Calculated properties

| Compound | Symmetry | System | Theory | Remark | Result |
|---|---|---|---|---|---|
| tetragonal TiHfSr2O6 | P4/mmm | 7.5 GPa | MACE-MPA-0 (machine-learned potential) | - | volume 12.7 Å³/atom |
| monoclinic Al7InAs7P | Cm | (100) in-plane biaxial strain of +3% | r²SCAN | - | volume 24.2 Å³/atom |
| trigonal PdCaPO6 | P312 | (0001) in-plane biaxial strain of -3.6% | GGA-PBEsol | doubtful: the average over energy may be far from the value at the Fermi level itself, and can even change the other way | average DOS within approximately ±0.2 eV of the Fermi level 0.676 states/eV per atom |
| trigonal PdCoSrO6 | P-31c | - | CHGNet 0.3.0 (machine-learned potential) | - | frequency of the highest optical mode at Γ in the computed cell 571.4 cm⁻¹; total energy with respect to the P312-ordered phase 0.020 meV atom⁻¹ |
| Zr3HfSb2As2 | P-6m2 | - | r²SCAN | - | volume 22.2 Å³/atom |
| hexagonal AuCu7 | P-6m2 | - | GGA-PBEsol | - | average DOS within approximately ±0.2 eV of the Fermi level 0.339 states/eV per atom |
| trigonal Hg3MgSSe3 | P3m1 | - | HSE | - | computed band gap E_g 0.61 eV |
| monoclinic Al4InBAs6 | Cm | in the unit cell of InAl4BP6 | r²SCAN | - | average nearest-neighbour interatomic distance 2.263 angstrom; mean first-shell distance at the As site 2.333 angstrom |